When an interstitial C atom in zincite (ZnO) (orientation-averaged, net charge +1 e, 1 unpaired e⁻, free-carrier scattering not included) is calculated with r2SCAN + T-matrix and Boltzmann transport (remark: this method missed its lab check on dopants that give free carriers; the defect's scattering is probably a little low; leaves out scattering by the defect's spin or reorientation; rough, as an atom is too loosely held to be harmonic), the 300 K lattice thermal conductivity at a defect density of 1E17 cm-3 is 48.0 W m⁻¹ K⁻¹, the k<sub>L</sub> (300 K, defect conc. 1e18 cm⁻³) is 47.7 W m⁻¹ K⁻¹, the phonon contribution to the thermal conductivity at 300 K with 1 × 10¹⁹ defects per cm³ is 44.4 W m⁻¹ K⁻¹, the κ<sub>latt</sub>(300 K) at a defect concentration of 1×10²⁰ cm⁻³ is 30.8 W m⁻¹ K⁻¹ and the κ<sub>lat</sub>(300 K) at a defect concentration of 1×10²¹ cm⁻³ is 13.2 W m⁻¹ K⁻¹.
When interstitial H in ZnTe (F-43m) (charge -1, no free-carrier scattering) is calculated with HSE06 (partly with r2SCAN force constants) + T-matrix and Boltzmann transport (remark: the same calculation in r2SCAN missed its lab check on dopants that give free carriers; the defect's scattering is probably a little low; rough, as an atom is too loosely held to be harmonic), the 300 K lattice thermal conductivity at a defect density of 1E17 cm-3 is 17.8 W m⁻¹ K⁻¹, the k<sub>L</sub> (300 K, defect conc. 1e18 cm⁻³) is 16.7 W m⁻¹ K⁻¹, the phonon contribution to the thermal conductivity at 300 K with 1 × 10¹⁹ defects per cm³ is 13.1 W m⁻¹ K⁻¹, the κ<sub>latt</sub>(300 K) at a defect concentration of 1×10²⁰ cm⁻³ is 6.81 W m⁻¹ K⁻¹ and the κ<sub>lat</sub>(300 K) at a defect concentration of 1×10²¹ cm⁻³ is 2.30 W m⁻¹ K⁻¹.
When Ta on Ge's site in diamond-cubic Ge (Fd-3m) (charge +1, Ta relaxed off the site, like an interstitial beside a vacancy, no free-carrier scattering, 1e20 defects/cm³) is calculated with r2SCAN + T-matrix and Boltzmann transport (remark: this method missed its lab check on dopants that give free carriers), the lattice contribution to thermal conductivity at 300 K including boundary scattering with L<sub>b</sub> = 20 nm is 5.05 W m⁻¹ K⁻¹, the lattice contribution to thermal conductivity at 300 K including boundary scattering with L<sub>b</sub> = 100 nm is 8.17 W m⁻¹ K⁻¹ and the lattice contribution to thermal conductivity at 300 K including boundary scattering with L<sub>b</sub> = 1000 nm is 13.4 W m⁻¹ K⁻¹.
We ran PBEsol (partly with r2SCAN force constants) + T-matrix and Boltzmann transport on an interstitial Ti atom in 4H-SiC (4H polytype, charge state +2, spin S = 2/2, scattering by free carriers excluded, 1·10²⁰ defects per cm³, orientationally averaged) (remark: the same calculation in r2SCAN missed its lab check on dopants that give free carriers; the defect's scattering is probably a little low; leaves out scattering by the defect's spin or reorientation; from a small supercell, whose images affect the defect strongly; the force constants are rough) and found that its lattice thermal conductivity at 300 K with defect scattering from force-constant changes only (defect mass neglected) is 266 W m⁻¹ K⁻¹.
When Mn at the Hf position in m-HfO<sub>2</sub> (charge state -2, 5 unpaired electrons, free-carrier scattering neglected, defect concentration 1 × 10²⁰ cm⁻³, directionally averaged) is calculated with HSE06 (partly with r2SCAN force constants) + T-matrix and Boltzmann transport (remark: the same calculation in r2SCAN missed its lab check on dopants that give free carriers; leaves out scattering by the defect's spin or reorientation; the host's anharmonic force constants fit less well than usual), the lattice thermal conductivity at 300 K with defect scattering from the mass difference only is 12.4 W m⁻¹ K⁻¹.
When an interstitial C atom in β-Si<sub>3</sub>N<sub>4</sub> (defects of charge -2, no scattering by free electrons or holes, mean over crystal directions) is calculated with HSE06 (partly with r2SCAN force constants) + T-matrix and Boltzmann transport (remark: the same calculation in r2SCAN missed its lab check on dopants that give free carriers; the defect's scattering is probably a little low; this method makes the pure crystal's conductivity far too high), the 300 K lattice thermal conductivity at a defect density of 1E17 cm-3 is 204 W m⁻¹ K⁻¹, the k<sub>L</sub> (300 K, defect conc. 1e18 cm⁻³) is 200 W m⁻¹ K⁻¹, the phonon contribution to the thermal conductivity at 300 K with 1 × 10¹⁹ defects per cm³ is 171 W m⁻¹ K⁻¹ and the κ<sub>latt</sub>(300 K) at a defect concentration of 1×10²⁰ cm⁻³ is 86.5 W m⁻¹ K⁻¹.
We ran r2SCAN + T-matrix and Boltzmann transport on Ag at the Zn position in ZnInGaO<sub>4</sub> (R3m) (ordered host, 1×10²⁰ defects per cm³ in charge state +1, excluding free-carrier scattering) (remark: this method missed its lab check on dopants that give free carriers; the defect's scattering is probably a little low; the real, disordered material conducts heat much less well) and found that its 300 K lattice thermal conductivity k<sub>⊥c</sub> is 20.1 W m⁻¹ K⁻¹ and its κ<sub>L</sub> ∥ c at 300 K is 14.7 W m⁻¹ K⁻¹.
We ran HSE06 (partly with r2SCAN force constants) + T-matrix and Boltzmann transport on an interstitial H atom in zinc-blende AlP (F-43m) (defect charge -1, carrier-phonon scattering not included) (remark: the same calculation in r2SCAN missed its lab check on dopants that give free carriers; the defect's scattering is probably a little low; rough, as an atom is too loosely held to be harmonic) and found that its 300 K lattice thermal conductivity at a defect density of 1E17 cm-3 is 105 W m⁻¹ K⁻¹, its k<sub>L</sub> (300 K, defect conc. 1e18 cm⁻³) is 100 W m⁻¹ K⁻¹, its phonon contribution to the thermal conductivity at 300 K with 1 × 10¹⁹ defects per cm³ is 82.4 W m⁻¹ K⁻¹, its κ<sub>latt</sub>(300 K) at a defect concentration of 1×10²⁰ cm⁻³ is 45.2 W m⁻¹ K⁻¹ and its κ<sub>lat</sub>(300 K) at a defect concentration of 1×10²¹ cm⁻³ is 15.2 W m⁻¹ K⁻¹.
We ran PBEsol (partly with r2SCAN force constants) + T-matrix and Boltzmann transport on interstitial Zn in wurtzite GaN (P63mc) (neutral, averaged over directions) (remark: the same calculation in r2SCAN missed its lab check) and found that its 300 K lattice thermal conductivity at a defect density of 1E17 cm-3 is 224 W m⁻¹ K⁻¹, its k<sub>L</sub> (300 K, defect conc. 1e18 cm⁻³) is 218 W m⁻¹ K⁻¹, its phonon contribution to the thermal conductivity at 300 K with 1 × 10¹⁹ defects per cm³ is 182 W m⁻¹ K⁻¹, its κ<sub>latt</sub>(300 K) at a defect concentration of 1×10²⁰ cm⁻³ is 95.1 W m⁻¹ K⁻¹ and its κ<sub>lat</sub>(300 K) at a defect concentration of 1×10²¹ cm⁻³ is 35.9 W m⁻¹ K⁻¹.
When H at the Sb position in AlSb (F-43m) (charge q = 0, off-site relaxation of H, quasi-interstitial beside the vacant site) is calculated with PBEsol (partly with r2SCAN force constants) + T-matrix and Boltzmann transport (remark: the same calculation in r2SCAN missed its lab check; rough, as it's largely extrapolated to long waves; rough, as an atom is too loosely held to be harmonic), the κ<sub>lat</sub>(300 K) at a defect concentration of 1×10²¹ cm⁻³ is 1.76 W m⁻¹ K⁻¹.
We ran r2SCAN + T-matrix and Boltzmann transport on Ta at the Al position in sapphire (Al<sub>2</sub>O<sub>3</sub>) (charge state 0, 2 unpaired spins, defect concentration 1e20 cm⁻³, isotropic average) (remark: this method missed its lab check; leaves out scattering by the defect's spin or reorientation; may not be converged in the phonon mesh) and found that its lattice contribution to thermal conductivity at 300 K including boundary scattering with L<sub>b</sub> = 20 nm is 10.4 W m⁻¹ K⁻¹, its lattice contribution to thermal conductivity at 300 K including boundary scattering with L<sub>b</sub> = 100 nm is 14.9 W m⁻¹ K⁻¹ and its lattice contribution to thermal conductivity at 300 K including boundary scattering with L<sub>b</sub> = 1000 nm is 20.0 W m⁻¹ K⁻¹.
We ran HSE06 (partly with r2SCAN force constants) + T-matrix and Boltzmann transport on As at the N position in wurtzite InN (P6<sub>3</sub>mc) (neutral defect, directionally averaged) (remark: the same calculation in r2SCAN missed its lab check) and found that its 300 K lattice thermal conductivity at a defect density of 1E17 cm-3 is 132 W m⁻¹ K⁻¹, its k<sub>L</sub> (300 K, defect conc. 1e18 cm⁻³) is 129 W m⁻¹ K⁻¹, its phonon contribution to the thermal conductivity at 300 K with 1 × 10¹⁹ defects per cm³ is 110 W m⁻¹ K⁻¹, its κ<sub>latt</sub>(300 K) at a defect concentration of 1×10²⁰ cm⁻³ is 63.1 W m⁻¹ K⁻¹ and its κ<sub>lat</sub>(300 K) at a defect concentration of 1×10²¹ cm⁻³ is 23.7 W m⁻¹ K⁻¹.
When interstitial Fe in monoclinic ZrO2 (P21/c) (charge +3, 3 unpaired electrons, no free-carrier scattering, 1e20 defects/cm³, averaged over directions) is calculated with HSE06 (partly with r2SCAN force constants) + T-matrix and Boltzmann transport (remark: the same calculation in r2SCAN missed its lab check on dopants that give free carriers; the defect's scattering is probably a little low; leaves out scattering by the defect's spin or reorientation; the host's anharmonic force constants fit less well than usual), the lattice thermal conductivity at 300 K with defect scattering from force-constant changes only (defect mass neglected) is 8.89 W m⁻¹ K⁻¹.
We ran r2SCAN + T-matrix and Boltzmann transport on Co on In's site in zinc-blende InAs (F-43m) (charge -1, 3 unpaired electrons, no free-carrier scattering, 1e20 defects/cm³) (remark: this method missed its lab check on dopants that give free carriers; the defect's scattering is probably a little low; leaves out scattering by the defect's spin or reorientation; the host's gap nearly or wholly closes in this functional) and found that its lattice contribution to thermal conductivity at 300 K including boundary scattering with L<sub>b</sub> = 20 nm is 2.91 W m⁻¹ K⁻¹, its lattice contribution to thermal conductivity at 300 K including boundary scattering with L<sub>b</sub> = 100 nm is 6.14 W m⁻¹ K⁻¹ and its lattice contribution to thermal conductivity at 300 K including boundary scattering with L<sub>b</sub> = 1000 nm is 12.4 W m⁻¹ K⁻¹.
We ran HSE06 (partly with r2SCAN force constants) + T-matrix and Boltzmann transport on Ir at the Si position in zinc-blende Ge<sub>0.5</sub>Si<sub>0.5</sub> (F-43m) (ordered host, 1×10²⁰ defects per cm³ in charge state +1, excluding free-carrier scattering) (remark: the same calculation in r2SCAN missed its lab check on dopants that give free carriers; from a small supercell, whose images affect the defect strongly; the real, disordered material conducts heat much less well) and found that its lattice thermal conductivity at 300 K with defect scattering from the mass difference only is 44.0 W m⁻¹ K⁻¹ and its lattice thermal conductivity at 300 K with defect scattering from force-constant changes only is 91.3 W m⁻¹ K⁻¹.
When O on Sb's site in zinc-blende GaSb (F-43m) (charge -1, O relaxed off the site, no free-carrier scattering, 1e20 defects/cm³) is calculated with r2SCAN + T-matrix and Boltzmann transport (remark: this method missed its lab check on dopants that give free carriers; the defect's scattering is probably a little low), the lattice thermal conductivity at 300 K with defect scattering from force-constant changes only is 11.5 W m⁻¹ K⁻¹.